First-principles data

## La<sub>2</sub>Pr<sub>2</sub>O<sub>4</sub>Se<sub>3</sub> [#38]
HSE06 results
remark: 4f levels left out
computed E<sub>g</sub>^dir: 2.30 eV